gaseous Fe(chd)(CO)3 (name: tricarbonyl(1,3-cyclohexadiene)iron) was studied in ωB97M-V//ωB97X-D3(BJ), where its E(cation//cation) − E(cation//neutral) equals -0.70 eV.
gaseous MnEt(CO)5 (name: pentacarbonyl(ethyl)manganese) was studied in ωB97M-V//ωB97X-D3(BJ), where its E(cation//cation) − E(cation//neutral) equals -0.49 eV.